In2Ga2BAs5 in I-4m2, +3% uniaxial strain along [110]
functional: GAM
atomic volume: 24.9 Å^3/atom